Computed values

crystal, space group, system, functional, remark, result
SrSnO3, Imma, -, DFT (PBEsol), doubtful, hole mass (harmonic mean over directions) 1.652 m_e
HfZr2S3Se3, P3m1, -, r²SCAN+D3(BJ), -, hole mass (harmonic mean over directions) 0.330 m_e
half-Heusler TaFeSb, F-43m, "(001) biaxial strain, ε = +1%", GLLB-SC, -, hole mass (harmonic mean over directions) 1.028 m_e
Mo2SSe2Te, P3m1, -1.5% biaxial strain in the (0001) plane, PBE+D3(BJ), -, "hole mass (harmonic mean over directions) 1.198 m_e; energy relative to the unstrained cell 6.627 meV/atom; mean in-plane stress, positive in tension -3.462 GPa"